Task: estimate the MACE-MPA-0 (machine-learned potential) result for half-Heusler MgLiN.
Answer: energy of formation -0.68 eV per atom

Task: estimate the r²SCAN+SOC result for Mo3TaC2N2 (space group No. 187).
Answer: energy of formation -0.52 eV per atom

Q: What does r²SCAN give for RhIn6 (space group P4/mmm)?
A: The energy of formation is -0.14 eV per atom.

Q: What does HSE06+D3(BJ) give for TiHf3S5Se3 (space group No. 8) (remark: doubtful: it includes the strain energy of another functional's geometry)?
A: The energy of formation is -1.63 eV per atom.

Q: What does GGA-PBEsol give for InBN2 (space group No. 122)?
A: The energy of formation is -0.38 eV per atom.

Q: What does r²SCAN+rVV10 give for Ga2Mg2S2Se3 (space group No. 164)?
A: The energy of formation is -1.16 eV per atom.

Q: What does r²SCAN+D3(BJ) give for TaSe3 (space group No. 11)?
A: The energy of formation is -0.76 eV per atom.

Q: What does PET-OMat-S (machine-learned potential) give for Al3CuInMg2Ge2 (space group No. 38)?
A: The energy of formation is -0.08 eV per atom.

Task: estimate the MACE-MPA-0 (machine-learned potential) result for Sr6SeTe5 (space group No. 12).
Answer: energy of formation -1.81 eV per atom

Task: estimate the DFT-LDA result for Au2Cu2ZrLi (space group No. 44) (remark: doubtful: it includes the strain energy of another functional's geometry).
Answer: energy of formation -0.25 eV per atom

Task: estimate the MACE-MPA-0+D3(BJ) (machine-learned potential) result for orthorhombic TaLaO4.
Answer: energy of formation -3.47 eV per atom

Q: What does r²SCAN give for InAgSr (space group No. 189)?
A: The energy of formation is -0.42 eV per atom.